Computed values

a mean-field microkinetic model on optB88-vdW//rev-vdW-DF2 (worse than guessing on published processes) predicts that Ir deposition on an Ir(111) substrate by thermal ALD with sequential exposures to IrH(CO)4 and then HCOOH (doses: 10 Pa for 2 s then 100 Pa for 10 s, with 5 s purges) (remark: this model missed its lab check; the model has no sink for the precursor's carbon, so any that stays limits growth; unlimited, CVD-like growth from an endless supply of gas, with solid C favoured) has a net GPC (Ir, 100 °C) of 6.8 atoms/nm², a net GPC (Ir, 200 °C) of 3100 atoms/nm², a net GPC (Ir, 300 °C) of 130000 atoms/nm² and a net GPC (Ir, 400 °C) of 120000 atoms/nm².